Computed values

MgHgZnSe$_{3}$ (space group No. 186) (under 6 GPa pressure) was studied in vdW-DF-cx, where its mean electron mass equals 0.07 electron masses. A 2D sheet of ordered In$_{0.75}$Ga$_{0.25}$Te (uniaxially strained by +1.5% along a shortest lattice vector, transverse dimensions unchanged) was studied in PBEsol, where its mean electron mass equals 0.17 electron masses. Cd$_{3}$GeO$_{4}$ (space group No. 1) was studied in r2SCAN, where its mean electron mass equals 0.33 electron masses. MgLi$_{2}$PbS$_{4}$ (space group No. 121) was studied in PBEsol, where its mean electron mass equals 0.30 electron masses. calcium carbide (space group No. 139) was studied in WC, where its mean electron mass equals 0.43 electron masses. magnesium orthostannate (space group No. 12) (+1.5% [100] uniaxial strain) was studied in LDA, where its mean electron mass equals 0.29 electron masses. C$_{7}$H$_{5}$Cl$_{2}$NO$_{2}$ (space group No. 2) was studied in HSE06+D3(BJ) (remark: doubtful), where its mean electron mass equals 3.52 electron masses. CdZnGeSe$_{4}$ (space group No. 82) ((001)-plane biaxial strain: -4.5%, cell clamped out of plane) was studied in PBEsol, where its mean electron mass equals 0.11 electron masses.